* Li2ScNbS4 [P2/m]: rev-vdW-DF2 density of states within about 0.4 eV of the Fermi level 0.383 states/eV per atom